DFT results

[r²SCAN+rVV10] Hg3Tl2Te4 (C2/c, no. 15): density = 8.67 g/cc, formation energy ΔE_cp relative to the most competing phases = -17 meV atom⁻¹, cohesive energy per atom = 2.10 eV/atom
[perturbation theory (r²SCAN)] ZnCu2GeTe2S2 (P1, no. 1), temperature: 300, bands: hse06, carriers: electrons, doping: 19: optical dielectric constant (AMSET input) = 11.7
[HSE06, with r²SCAN's spin-orbit correction] AgCuTiTe3 (C2/m): calculated energy gap of the photodiode's absorbing layer = 0.55 eV
[DFT (r2SCAN)] W2C (Pbcn), (111) surface: workfunction = 4.2 eV [measured: W2C (phase not stated): work function 3.85 eV (polycrystal, carburised W wire, phase presumed W2C, Richardson constant A = 0.35 A/cm2/K2, thermionic emission)]
[Boltzmann equation in r²SCAN, with S's mass set to 79] GaMnCuS3 (Cm, no. 8), temperature: 300, mass of: S, mass: 79.0 (remark: without scattering by spins): r2SCAN Boltzmann-transport lattice thermal conductivity κ_lat at 300 K, averaged over x, y and z, with the mass of one element artificially changed = 6.57 W m-1 K-1, r2SCAN Boltzmann-transport lattice thermal conductivity κ_l along the best-conducting direction at 300 K after mass substitution on one element = 7.41 W m-1 K-1, smallest principal component of the lattice thermal conductivity tensor at 300 K from the Boltzmann transport equation with r²SCAN and a modified mass for one element = 5.92 W m-1 K-1, κ_L,max/κ_L,min at 300 K (r²SCAN, BTE, mass of one element modified) = 1.25, r2SCAN BTE isotope-pure κ_ph at T = 300 K, averaged over directions, with one element assigned a different mass = 6.60 W m-1 K-1, κ_L along a at 300 K (BTE, r2SCAN, one element's mass modified) = 5.97 W m-1 K-1
[AMSET without the carriers' screening of phonons (r²SCAN's bands fitted to HSE06's, with spin-orbit coupling)] SnPb4TeS4 (R3m, no. 160): p-type carrier mobility at 600 K computed with AMSET = 223 cm2/V·s, p-type PF_max (AMSET, 600 K) = 9.3 μW/(cm K²), AMSET thermopower at 600 K for 10¹⁹ cm⁻³ hole doping = 161 μV/K, p-type zT_max at 600 K for an assumed κ_lat = 0.34, μ_h (AMSET, 600 K, second-best axis) = 234 cm2/V·s, polar optical phonon scattering rate of holes in the pure crystal at 600 K = 67.7 per ps
[r²SCAN+rVV10] Sn2InTe3 (10-10) surface (P-3m1, no. 164): workfunction = 4.2 eV
[DFT (PBEsol)] cubic spinel Ga2ZnO4: density = 6.16 g/cc, formation energy ΔE_cp relative to the most competing phases = -60 meV atom⁻¹ [measured: density 6.17 g/cm³ (spinel, single crystal)]
[DFT (r2SCAN)] Cu5Ge (R32, no. 155): minimum over directions of the phonon-limited resistivity ρ at 300 K (r2SCAN, with SOC correction if any) = 8.46 μΩ·cm
[DFT (r2SCAN)] Rb3TaO8 (I-42m, no. 121): net magnetic moment μ = 0.0 μ_B/atom
[an index that was given by hand] Cu2SiTe3 (Cc, no. 9), gap: HSE06, wavelength: 532, pitch: 239, height: 266 (remark: with an index that was given by hand): metalens zone efficiency at 532 nm = 10.8 %, film n at 532 nm = 3.52, film k at 532 nm = 1.80
[r²SCANh] SrTeO4 (Pbcn, no. 60): calculated E_gap = 4.2 eV
[r²SCAN+rVV10] Ag2CdGeSeS3 (Cm): incompressibility = 58 GPa
[DFT (r2SCAN)] Zr3Mg (Pm-3n, no. 223): net magnetic moment μ = 0.0 μ_B/atom
[DFT (r2SCAN)] HfCa4N4 (P-1, no. 2): net magnetic moment μ = 0.0 μ_B/atom
[hybrid DFT (HSE06)] scheelite-type KIO4: calculated E_gap = 4.6 eV